DFT results

* amorphous InGaZnO₄ with a low mass density of 5.53 g cm⁻³, O atom (neighbours Ga at 1.87 Å (which has 4 O), Ga at 2.04 Å (4 O), In at 2.16 Å (4 O); 1.81 Å from the defect) at an O vacancy (charge +2; the missing O was bonded to 3 In and 1 Ga; nearest metals Ga at 2.1 Å, In at 2.3 Å, In at 2.6 Å, In at 2.6 Å and Ga at 3.3 Å): DFT (r2SCAN) (remark: such values missed their lab check; a learned potential made the glass; includes a lasting rearrangement of the glass) C_Q(¹⁷O) 6.31 MHz, quadrupolar asymmetry parameter ηQ 0.42